Simulation summary

| crystal | system | method | remark | center of gravity of the zirconium d level in the conduction band referenced to the valence band maximum [eV] | minimum energy E_min of the Zr d-derived band in the CB (vs. VBM) [eV] | highest energy of the Zr d manifold in the CB relative to the VB edge [eV] | Zr d-level occupancy (level in the CB) [%] | Zr site-projected character of the CB-resonant Zr d state [%] |
|---|---|---|---|---|---|---|---|---|
| MgZnO2 (Pmc21) with Zr on 6.25% of the Zn sites (1.3×10²¹ cm⁻³) | ordered alloy, periodic array of neutral dopants, at the undoped r2SCAN lattice, no spin-orbit coupling | LAK on r2SCAN geometries | not checked against measurements | 5.63 | 5.14 | 6.18 | 0.0 | 58 |